First-principles data

According to DD-PBE0 on HSE06 geometries, the Zn_{Si}-F_{i} complex in Si (elemental silicon) (charge 0, spin 1/2, about Cs symmetry, nucleus: Si with 1 Zn at 2.32 Å and 3 Si at 2.32 to 2.35 Å, 4.12 Å from the atom with the most spin, mean of 2 alike) (remark: the isotropic part lacks core polarization) has a ²⁹Si a_iso of -8.38 MHz and a silicon-29 dipolar hyperfine coupling constant (A∥ − A_iso)/2 of -5.85 MHz.